Calculated properties

Ag<sub>4</sub>Cd<sub>3</sub>Zn (P4/mmm, #123) by DFT-r2SCAN → K<sub>0</sub> 91 GPa
Fe<sub>5</sub>O<sub>8</sub> (P4<sub>3</sub>2<sub>1</sub>2, #96) by r²SCAN+U → K<sub>0</sub> 147 GPa
hexagonal GePd<sub>2</sub> by DFT-r2SCAN → K<sub>0</sub> 168 GPa
B<sub>2</sub>CoFe (Pmc2<sub>1</sub>, #26) by DFT-r2SCAN → K<sub>0</sub> 278 GPa
melilite-type Be<sub>2</sub>F<sub>7</sub>LiNa<sub>2</sub> by DFT-r2SCAN → K<sub>0</sub> 43 GPa
magnesium thioaluminate (Imma, #74) by DFT-PBEsol → K<sub>0</sub> 88 GPa
Nb6V3O11 (R-3m) by r²SCAN+U → K<sub>0</sub> 169 GPa
HfNb<sub>4</sub>Ta<sub>3</sub> (Im-3m, #229) by DFT-r2SCAN → K<sub>0</sub> 173 GPa